monoclinic NaLiLaBiSe4 (Pm, no. 6) (m/n superlattice, m = 2, n = 2) was studied in HSE06, where its Li–neighbour distance averaged over the 6 closest atoms equals 2.935 Å and its Na–neighbour distance averaged over the 6 closest atoms equals 3.026 Å.